{"compound": "zinc-blende InSb", "space_group": "F-43m", "system": "(110) surface, 6.9 Å film", "measured": "ionisation energy = 4.77 eV (single crystal, (110) face, 300 K, p-type, 5e14 cm-3, photoelectric emission)", "method": "GGA-PBE", "ionisation energy [eV]": 4.47}